## La2Co3CuAs4 (space group P-4m2)
DFT-LDA results
remark: doubtful: it includes the strain energy of another functional's geometry
ΔH_f: -0.78 eV atom⁻¹

## orthorhombic FrHPo (space group No. 38)
r²SCAN results
ΔH_f: -0.58 eV atom⁻¹

## monoclinic VNb3O8 (space group No. 6)
r²SCAN results
ΔH_f: -2.68 eV atom⁻¹

## rhombohedral ScBi3O6 (space group No. 148)
AM05 results
remark: doubtful: it includes the strain energy of another functional's geometry
ΔH_f: -1.74 eV atom⁻¹